Calculated properties

[PET-MAD-S 1.6 (machine-learned potential)] Hf2Te2H3F (space group Fmmm, #69) (remark: doubtful: the cell and its end members may not have kept one structure): energy of mixing from HfTeF2 and HfTeH2 in the P4/mmm structure = 24.89 meV/atom
[PET-MAD-S 1.6 (machine-learned potential)] HfTeHF (space group Pmmm, #47): energy of mixing from HfTeF2 and HfTeH2 in the P4/mmm structure = 20.98 meV/atom